With PBEsol ΔSCF on r2SCAN geometries, we obtain for a Mo atom (bonded to 1 O at 2.13 Å, 1 B at 2.17 Å and 8 Mo at 2.46 to 3.01 Å; bonded to the added B; 0.3 Å into the electrode from the electrode's outer plane) at interstitial B (1.2 Å outside the electrode's outer plane) in a stack of amorphous Al2O3 between Mo(110) electrodes with 6.2 more O per nm² (remark: atoms' shifts narrowly missed their lab check; one small model of the interface; the stack has a lower, rebuilt form; includes a wider rearrangement of the stack; atoms move off their sites) a core-level Mo 3d binding-energy shift (relative to the same atom without the defect) of -0.59 eV, an initial-state part of the Mo 3d shift (relative to the same atom without the defect) of -0.67 eV and a final-state (screening) part of the Mo 3d shift (relative to the same atom without the defect) of 0.08 eV.
Calculations on a Mo atom (bonded to 1 H at 1.78 Å and 10 Mo at 2.69 to 3.15 Å; bonded to the added H; in the electrode's outer plane) at H on O's site (1.8 Å into the monoclinic HfO2(010) from the electrode's outer plane) in a stack of monoclinic HfO2(010) between Mo(110) electrodes with r2SCAN ΔSCF (remark: atoms' shifts narrowly missed their lab check; one small model of the interface; atoms move off their sites) yield a core-level Mo 3d binding-energy shift (relative to the same atom without the defect) of 0.14 eV.
Calculations on the chlorine–nitrogen complex (Cl$_{S}$–N$_{S}$) in 2H-MoS$_2$ (space group P6$_3$/mmc) (2H polytype, at the measured lattice, charge 0, atom: Mo with 1 N at 2.00 Å, 4 S at 2.40 Å and 1 Cl at 2.52 Å, 2.0 Å from the defect) with HSE06 ΔSCF on r2SCAN geometries (remark: such values missed their lab check, which had only other elements) yield a core-level Mo 3d binding-energy shift (relative to the perfect crystal) of 0.29 eV.
Calculations on a Mo atom (bonded to 5 S at 2.38 to 2.40 Å and 1 Cl at 2.47 Å; bonded to the added Cl; 3.1 Å into the monolayer MoS2 from the interface) at Cl on S's site with added H (charge +1; spin moment 1 μB; 0.6 Å into the monolayer MoS2 from the interface) in a stack of HfO$_2$ (amorphous) on MoS$_2$ (monolayer) with r2SCAN ΔSCF on HSE06+D3(BJ) geometries (remark: atoms' shifts narrowly missed their lab check; one small model of the interface; the mean of any spin-split line) yield a core-level Mo 3d binding-energy shift (relative to the same atom without the defect) of 0.09 eV.